Simulation summary

pristine NiAl (110) facet, Cl atom (bonded to Al and 2 Ni of the surface) of reacted Si2Cl6 (split into Cl5Si2 (on Ni) and Cl (on Al and Ni)), surface coverage 1.08 nm⁻² / r2SCAN+rVV10 (remark: other products may be lower) / Cl–Al bond length to the surface 2.32 angstrom / length of the shortest bond from chlorine to surface nickel 2.41 angstrom / distance from Cl to the farthest surface Ni atom bonded to it 2.46 angstrom / vertical distance above the highest heavy atom of the adsorbate-free surface 1.7 angstrom
pristine AlN (101̄0) facet, Cl atom (bonded to Al of the surface) of reacted SiMe3Cl (split into C3H9Si (on Al and N) and Cl (on Al)), surface coverage 1.08 nm⁻² / r2SCAN+rVV10 (remark: other products may be lower) / Cl–Al bond length to the surface 2.16 angstrom / vertical distance above the highest heavy atom of the adsorbate-free surface 2.1 angstrom
amorphous Al₂O₃ with 7.2 F atoms/nm², Cl atom (bonded to Al, and to Al of the surface) of intact adsorbed AlCl3, surface coverage 0.90 nm⁻² / r2SCAN+rVV10 (remark: one small patch, and a learned potential made the glass; the surface is metastable, as it has a lower form; a bond of the surface opens) / interatomic distance between bonded Cl and Al atoms 2.24 angstrom / Cl–Al bond length to the surface 2.36 angstrom / vertical distance above the highest heavy atom of the adsorbate-free surface 0.6 angstrom